First-principles data

Task: estimate the rev-vdW-DF2 result for the reaction Ni(Me-amd)* → Ni* + Me-amd* on Al/Ni-terminated NiAl(110) precovered with 12.8 Al per nm² (0.94 nm² cell, Me-amd: N,N'-dimethylacetamidinate) (remark: the surface itself rearranges).
Answer: length of the breaking Ni-N bond in the transition state 2.81 Å, imaginary frequency of the transition state (magnitude, rigid slab) 56 cm^-1, net Bader charge of the adsorbate at the transition state -2.06 e and zero-point vibrational energy correction to the forward reaction barrier -0.05 eV

Q: What does rev-vdW-DF2 give for the reaction Ni(CH3CH(CH3)NC(CH2)NCH(CH3)CH3)* → Ni* + CH3CH(CH3)NC(CH2)NCH(CH3)CH3* on Ni/Si-terminated NiSi(111)?
A: The length of the breaking Ni-N bond in the transition state is 2.59 Å, the imaginary frequency of the transition state (magnitude, rigid slab) is 56 cm^-1, the net Bader charge of the adsorbate at the transition state is -1.51 e and the zero-point vibrational energy correction to the forward reaction barrier is -0.03 eV.